Simulation summary

Q: What does rev-vdW-DF2 give for a parallel bilayer of WSi2N4 on MoSi2N4 in AbBcBbA AbBcBbA stacking (stacking order: bottom → top, anions: uppercase, in-plane lattices: strained to match) (remark: not checked against measurements; sensitive to the choice of valence shells)?
A: The energy relative to AbBcBbA BcCaCcB stacking is 56.95 meV per unit cell and the perpendicular distance between facing atomic planes of neighbouring layers is 3.477 Å.

Q: What does r2SCAN give for wurtzite ZnO doped with Ga (8.33% of cation sites), charge-compensated by cation vacancies (4.17% of cation sites) (cell and ions relaxed to zero stress, one Zn42Ga4O48 SQS cell, single ferroelectric domain) (remark: not checked against measurements)?
A: The e33 is 1.27 C m⁻², the e31 is -0.61 C m⁻², the e15 is -0.47 C m⁻² and the effective e31 of a clamped film is -1.24 C m⁻².

Q: What does PBEsol (partly with r2SCAN force constants) + T-matrix and Boltzmann transport give for a Fe_Ga center in alpha-Ga2O3 (neutral charge state, spin moment 5 μB, defect density 1×10²⁰ cm⁻³, orientationally averaged) (remark: the same calculation in r2SCAN missed its lab check; leaves out scattering by the defect's spin or reorientation)?
A: The lattice thermal conductivity at 300 K with defect scattering from the mass difference only is 15.2 W m⁻¹ K⁻¹ and the κL (300 K, defect IFC perturbation only) is 15.2 W m⁻¹ K⁻¹.

Task: estimate the r2SCAN ΔSCF on r2SCAN+rVV10 geometries result for an I atom (in I3Si; bonded to Si; one of 3 alike) of reacted SiI4 (split into I3Si (on Ru) and I (on Ru)) on Ru(0001) with 1 ML of H in fcc sites (coverage 0.99 × 10¹⁴ cm⁻²) (remark: not checked against measurements; other products may be lower).
Answer: ΔBE(I 3d5/2) vs. I bonded to Si in SiI4(g) (adsorbate-free surface work function Φ added) -2.29 eV, initial-state term of ΔEB(I 3d5/2) relative to I attached to Si in SiI4 gas, after adding the work function Φ of the adsorbate-free surface -0.34 eV and I 3d5/2 final-state shift (screening part only) vs. Si-bonded I in SiI4(g), after adding the adsorbate-free surface work function -1.95 eV

Q: What does rev-vdW-DF2//r2SCAN+rVV10 give for BF3 adsorbed on hydroxylated anatase TiO2(001), with 4.7 terminal OH per nm² (coverage 0.78 per nm², intact) (remark: not checked against measurements; the real surface's reconstruction is left out)?
A: The electronic adsorption energy ΔE_ads, exothermic negative is -0.84 eV.

Task: estimate the scalar-relativistic Hartree-Fock result for an isolated pair of neutral Cr and Pb atoms (lowest electronic state found, spin-unrestricted) (remark: unlike r2SCAN's).
Answer: net number of unpaired electrons at 2.4 Å 8

Task: estimate the r2SCAN result for Ni on Re's site at the I2 stacking fault on (0001) in Re [P63/mmc] (remark: not checked against measurements).
Answer: segregation energy at the site closest to the fault plane (negative = bound) 0.155 eV and segregation energy at the lowest-energy site near the fault (negative = bound) 0.021 eV

Q: What does HSE06 give for Mg_Si–H_i in quartz (SiO2) [No. 154] (spin magnetic moments of 1 and 0 μB in charge states 0 and -1, respectively)?
A: The trap level Et − Ev (0/-) is 1.94 eV and the trap depth Ec − Et (0/-) is 5.89 eV.